Computed values

compound; symmetry; method; result
YTiMoIr2; I-4m2; PET-OMAD-S (machine-learned potential); "elastic constant C44 44.51 GPa; Poisson's ratio (Hill average) 0.367; longitudinal speed of sound in a polycrystal 4.704 km/s; transverse speed of sound in a polycrystal 2.155 km/s; elastic Debye temperature 271.7 K"
Sr2ScBiO6; Fm-3m; HSEsol; calculated smallest direct gap 4.171 eV